First-principles data

Crystal, Space group, System, Theory, Remark, ¹⁷⁷Hf isotropic hyperfine parameter a_iso [MHz], Dipolar ¹⁷⁷Hf hyperfine coupling constant T (A∥ = a_iso + 2T) [MHz]
o-HfO₂, Pca2₁, "lanthanum substituting for hafnium neighboring yttrium substituting for hafnium (La(Hf)–Y(Hf)), charge -1, spin 1/2, about C1 symmetry, nucleus: Hf with 7 O at 2.04 to 2.25 Å, 4.07 Å from the atom with the most spin", r2SCAN on HSE06 geometries, this charge is never the stable one; the electron may be partly the host's own; the isotropic part lacks core polarization, 12.5, 4.72